Calculated properties

Task: estimate the harmonic transition-state theory on RPBE//rev-vdW-DF2 result for the loss of one H atom from adsorbed CHCHCHCHCHC to the Al/Ru-terminated RuAl(110) surface, leaving CHCCHCHCHC* and H*.
Answer: log10 k_fwd (s⁻¹) at 200 °C 9.3, log10 k_fwd (s⁻¹) at 300 °C 10.1, log10 k_fwd (s⁻¹) at 400 °C 10.7 and log10(k_rev/s⁻¹) at 300 °C, per site at unit coverages 2.8

Q: What does binary-encounter-Bethe (BEB) theory on G0W0 levels//ωB97X-D3(BJ) give for gaseous OsO2Cl (name: chlorodioxoosmium) (remark: not checked against measurements)?
A: The maximum total EI cross section is 11.0 Å² and the electron energy at the ionization cross section maximum is 84 eV.

Task: estimate the optB88-vdW//rev-vdW-DF2 result for Cl transfer from adsorbed SiCl₃F to the Si/Ti-terminated C54-TiSi₂(131) surface (unit cell with a < b < c) to give SiCl₂F* and Cl* (remark: the same calculation in rev-vdW-DF2 missed its lab check).
Answer: E_a from the adsorbed reactant 0.26 eV and transition-state energy relative to the gas-phase reactant -0.59 eV

Q: What does r²SCAN+rVV10 give for the etch step (*GeH)(*Si)2SiH + HCl(g) → (*Si)2SiHCl + *GeH2 (HCl breaking the Si-Ge dimer bond) on hydrogen-passivated Si₀.₅Ge₀.₅(100)-2×1 surface with a single H bonded to every dimer atom (at the Si that starts bonded to H at 1.49, Si at 2.35, Si at 2.36 and Ge at 2.46 Å, whose 2.46 Å bond breaks, 1.22 nm² cell) (remark: one random arrangement of the alloy)?
A: The length of the newly formed Si–Cl bond in the product is 2.07 Å and the length of the newly formed Ge–H bond in the product is 1.53 Å.